Calculated properties

Q: What does DFT-PBEsol give for a (0001) film of Li (about 15 Å thick)?
A: The average DOS within approximately ±0.2 eV of the Fermi level is 0.523 states/eV per atom.

Q: What does rev-vdW-DF2 give for the (110) surface of CrFe2Al (P4/mmm) (7.8 Å film)?
A: The average DOS within approximately ±0.2 eV of the Fermi level is 0.930 states/eV per atom and the maximum local spin moment is 0.091 Bohr magnetons.

Task: estimate the DFT-HSE06 result for a (111) slab of cubic Hf$_{2}$Rh$_{6}$C (Fm$\bar{3}$m) (13.7 Å thick film).
Answer: average DOS within approximately ±0.2 eV of the Fermi level 0.650 states/eV per atom

Task: estimate the DFT (LDA) result for a (100) slab of monoclinic Zr$_{3}$Cu$_{4}$Al$_{2}$ (C2/m) (8.7 Å thick film).
Answer: average DOS within approximately ±0.2 eV of the Fermi level 0.819 states/eV per atom

Task: estimate the mTASK result for a (100) slab of tetragonal ScRhAu$_{2}$ (I4/mmm) (9.7 Å thick film).
Answer: average DOS within approximately ±0.2 eV of the Fermi level 0.460 states/eV per atom

Q: What does SCAN+rVV10 give for a (11$\bar{2}$0) slab of rhombohedral PdSnSe$_{2}$ (R$\bar{3}$m) (5.9 Å thick film)?
A: The average DOS within approximately ±0.2 eV of the Fermi level is 0.580 states/eV per atom.

Task: estimate the DFT-HSE06 result for a (110) slab of monoclinic Ba$_{3}$Ga$_{2}$ (C2/c) (6.1 Å thick film).
Answer: average DOS within approximately ±0.2 eV of the Fermi level 0.759 states/eV per atom

Q: What does DFT-PBEsol give for a (11$\bar{2}$0) slab of trigonal NiAuSnBi (P3m1) (4.2 Å thick film)?
A: The average DOS within approximately ±0.2 eV of the Fermi level is 0.596 states/eV per atom.